DFT results

Task: estimate the r2SCAN+rVV10 result for amorphous Al57Hf43 oxynitride with 5% N (remark: a learned potential made the glass).
Answer: average BEC of Al 2.92 e, average BEC of Hf 4.67 e, average BEC of N -2.63 e and average BEC of O -2.17 e

Task: estimate the r2SCAN+rVV10 result for non-crystalline Si6B60H34 (density 1.976 g/cm³) (remark: a learned potential made the glass; this method failed its lab check; its conductivities tend to be low).
Answer: harmonic Allen-Feldman heat conductivity at room temperature 0.769 W m-1 K-1 and heat diffusivity at room temperature 0.330 mm²/s

Task: estimate the r2SCAN with HSE06's shift result for non-crystalline 68.4SiO2-24.6CaO-7B2O3 (mol%) (remark: a learned potential made the glass).
Answer: computed Tauc gap 6.780 eV and real part of the refractive index at 633 nm 1.548

Q: What does r2SCAN+rVV10 give for non-crystalline As45S34Se21 (remark: a learned potential made the glass; its conductivities tend to be high)?
A: The minimum thermal conductivity at room temperature (Cahill-Pohl model) is 0.29 W m-1 K-1, the κ_min (Cahill-Pohl, high-T limit) is 0.29 W m-1 K-1, the longitudinal sound velocity is 2.36 km s⁻¹ and the vT is 1.25 km s⁻¹.

Task: estimate the r2SCAN+rVV10 result for non-crystalline 79.8HfO2-12.4Al2O3-7.9TiO2 (mol%) (remark: a learned potential made the glass).
Answer: minimum thermal conductivity at room temperature (Cahill-Pohl model) 0.97 W m-1 K-1, κ_min (Cahill-Pohl, high-T limit) 1.1 W m-1 K-1, longitudinal sound velocity 5.03 km s⁻¹ and vT 2.62 km s⁻¹

Q: What does r2SCAN+D3 give for non-crystalline As33Si19Te48 (remark: a learned potential made the glass)?
A: The energy of formation is 0.065 eV per atom.

Q: What does r2SCAN+rVV10 give for non-crystalline B60N32Si8 (density 2.116 g/cm³) (remark: a learned potential made the glass)?
A: The cv (harmonic, 500 K) is 1.35 kJ/(kg K) and the cv (harmonic, 600 K) is 1.48 kJ/(kg K).

Task: estimate the r2SCAN with HSE06's shift result for amorphous Ge27Te36Se27S10 (remark: a learned potential made the glass; this method failed a lab check: Tauc gap, between like materials).
Answer: computed Tauc gap 0.899 eV